First-principles data

SrMn3O6 in Cc by r2SCAN+U -> bulk modulus divided by modulus of rigidity 2.12, longitudinal wave speed c_L 5.99 km/s, transverse acoustic velocity 3.22 km/s, mean sound velocity v_m 3.60 km/s, T_Debye 465 K, κ_min 1.3 W m-1 K-1
MnVS4 in P2/m by r2SCAN+rVV10 -> spontaneous magnetization 0.43 T, spin polarisation P(E_F) 91 %
PrOs2 in Fd-3m, no. 227 by r²SCAN -> elastic tensor component C11 210 GPa, elastic tensor component C12 202 GPa, elastic tensor component C44 30.7 GPa
Sc4Pd3Ag in P4/mmm, no. 123 by r²SCAN -> mean atomic volume 18.4 Å^3/atom
Ca2Al2Sn2O9 in Pbcn by r²SCAN -> calculated energy band gap 3.78 eV
Pr3GeO5(PO4) in P21/c by r2SCAN shifted to the HSE06 gap (remark: 4f levels left out) -> photon energy hν at the 1 per micron onset of direct absorption 6.70 eV, calculated blueshift of the absorption onset from the bandgap 0.19 eV, photon energy hν at the 10 per micron onset of direct absorption 6.97 eV, direct optical absorption coefficient α at λ = 589 nm 0.00 per μm, ideal solar cell efficiency for a 0.5 μm thick absorber with direct absorption only 0.0 %
Zr2Co3Ni4 in Fmmm, no. 69 by r²SCAN -> density of states at the Fermi level 0.61 per eV per atom
Y2Mg3Ga2 in C2/m by r²SCAN -> CIELAB lightness L* 79, a* 1, CIELAB b* 6, C* (CIELAB color) 6
MgHf2Zr2 in C2/c, no. 15 by r²SCAN -> principal EFG component V_zz at the Mg site 1.25 ×10²¹ V/m², Mg quadrupolar asymmetry parameter η_Q 0.19, absolute value of eQV_zz/h at the magnesium nucleus 6.04 MHz, maximum magnesium nuclear quadrupole resonance (NQR) frequency 1.80 MHz, principal EFG component V_zz at the Hf site -9.92 ×10²¹ V/m², Hf quadrupolar asymmetry parameter η_Q 0.99
Pt2InGe in Pbcm by r²SCAN -> CIELAB lightness L* 78, a* 2, CIELAB b* 1, C* (CIELAB color) 2
MgAl2Se4 in I-42m, no. 121 by r2SCAN+rVV10 -> shear modulus μ 21.0 GPa, Young's modulus of elasticity 54.1 GPa, ν 0.29, D_calc 3.76 g cm⁻³, bulk modulus 42.3 GPa, universal anisotropy factor A_U 1.9
MgNiPdSn in F-43m by r²SCAN (remark: metallic, and in good metals electrons carry most of the heat) -> bulk modulus divided by modulus of rigidity 2.97, longitudinal wave speed c_L 4.73 km/s, transverse acoustic velocity 2.28 km/s, mean sound velocity v_m 2.56 km/s, T_Debye 306 K, κ_min 0.83 W m-1 K-1